Within r2SCAN+D3(BJ), PtTiS3Se (#156) (under biaxial strain of +1.6% in the (0001) plane) (remark: doubtful: the gap is so narrow that the bands may be crossed or inverted) is found to have a calculated band gap of 0.07 eV.